Calculated properties

At the r2SCAN meta-GGA level, Hf substituting for Ta in VTaO4 (space group I41md) (1 in 6) shows an a of 6.608 Å, a lattice constant c of 6.068 Å, an average nearest-neighbor distance at the 6-coordinate dopant site of 2.075 Å and a lattice volume change on a per-atom basis of 0.027 %.